compound & space group & theory & remark & result \\
\hline
Y2PdAg & P4/mmm & DFT (r2SCAN) & - & bulk modulus B$_0$ 83 GPa \\
Cs2ZnHfS4 & Fddd & r2SCAN+rVV10 & - & energy above the convex hull 60 meV/atom; atomisation energy per atom 4.30 eV per atom; density 4.16 g/cm^3; ΔE$_f$ with SOC -1.521 eV per atom \\
PuPbLi$_2$S$_4$ & P2/m & r2SCAN shifted to the HSE06 gap & - & calculated absorption onset energy minus bandgap 0.18 eV; direct-transition absorption onset at α = 10 × 10⁴ cm⁻¹ 2.77 eV; direct contribution to the absorption coefficient at 589 nm 6.9 per μm; limiting efficiency of a 0.5-micrometre-thick solar cell based on the direct absorption spectrum 19.1 % \\
ZrGaAl6 & Cmmm & DFT (r2SCAN) & - & occupation n_3p per Al atom 2.0; normalized first moment of the occupied Al 3p projected density of states about E$_F$ -4.06 eV \\
Sc2Pd9Cu & P4/mmm & DFT (r2SCAN) & metallic, and in good metals electrons carry most of the heat & Pugh ratio (K/G) 3.11; longitudinal sound velocity v$_L$ 4.81 km/s; sound velocity v$_T$ (shear mode) 2.28 km/s; average acoustic velocity 2.57 km/s; Debye temperature 309 K; minimum lattice thermal conductivity κ$_{min}$ 0.85 W/(m K) \\
C$_3$H$_5$Cl$_3$MnN$_2$ & C2/c & r2SCAN+rVV10 & - & average Mn Bader charge 1.43 e; average C Bader charge 0.31 e; average N Bader charge -0.84 e; average H Bader charge 0.31 e; average Cl Bader charge -0.74 e \\
Ba2CuZn3Sn4 & P-4m2 & DFT (r2SCAN) & - & DOS at E$_F$ 0.27 per eV per atom \\
CdCs$_2$Br$_2$Cl$_2$ & I4/mmm & hybrid DFT (HSE06) & - & calculated direct band gap 4.30 eV; bandgap calculated with spin–orbit coupling (SOC) 3.97 eV \\
NpMn2Si2 & I4/mmm & DFT (r2SCAN) & - & lightness in the CIE L*a*b* color space 76; a* coordinate in CIELAB color space -1; color parameter b* 5; chroma C* 5 \\
Mg2Pt3Ga & R-3m & DFT (r2SCAN) & - & occupation n_5d per Pt atom 9.2; normalized first moment of the occupied Pt 5d projected density of states about E$_F$ -3.44 eV; occupation n_4s per Ga atom 1.3; normalized first moment of the occupied Ga 4s projected density of states about E$_F$ -7.32 eV; occupation n_4p per Ga atom 2.5; normalized first moment of the occupied Ga 4p projected density of states about E$_F$ -4.36 eV \\
In$_3$AsSe$_2$S & Pmn2$_1$ & r2SCAN+rVV10 & - & VB1–VB2 splitting 0.04 eV \\
CaLaZn4 & F-43m & DFT (r2SCAN) & - & occupation n_5d per La atom 3.3; normalized first moment of the occupied La 5d projected density of states about E$_F$ -1.75 eV; occupation n_4f per La atom 0.2; normalized first moment of the occupied La 4f projected density of states about E$_F$ -0.93 eV; occupation n_3d per Zn atom 10; normalized first moment of the occupied Zn 3d projected density of states about E$_F$ -7.22 eV \\